Computed values

Within hybrid DFT (HSE06), CsLaAc4Bi4S2 (space group P-3m1, trigonal) is found to have a calculated band gap of 0.20 eV.